DFT results

Compound & Symmetry & Functional & Remark & Result \\
\hline
Ag1 Rb1 S3 Zr1 & #63 & r2SCAN+rVV10 & - & density ρ 4.47 g/cc; E_compound − E_competing phases 33 meV atom⁻¹; atomisation energy per atom 4.56 eV atom⁻¹ \\
Bi1 Lu1 O4 & #125 & HSE06 hybrid DFT & - & theoretical VBM–CBM gap 2.33 eV \\
N2 Sc9 Sn3 & #164 & r2SCAN meta-GGA & the magnetic order is undecided & max. atomic moment 0.26 μB; magnetisation μ0M 0.17 T; magnitude of the spin polarisation of the Fermi-level density of states 4 %; energy advantage of parallel spin alignment over the best alternative arrangement 1 meV per magnetic atom \\
In2 K1 Sn3 & #164 & r2SCAN+rVV10 & - & formation energy from the elements -0.08 eV atom⁻¹ \\
Ga1 In7 P8 & #216 & an optimally tuned hybrid (PBE-based) & - & tuned short-range Hartree–Fock exchange fraction 23.5 %; Wannier spread Ω of the orbital used for tuning 3.72 Å² \\
Li1 Ru2 Sc3 & #123 & r2SCAN meta-GGA & - & magnetization M 0.00 μB/atom \\
Ca4 O5 Tl1 & #87 & r2SCAN+rVV10 & - & bulk modulus 116 GPa \\
(31-2)-oriented Hf2 N4 Y3 surface & #12 & r2SCAN meta-GGA & - & vacuum work function 2.76 eV \\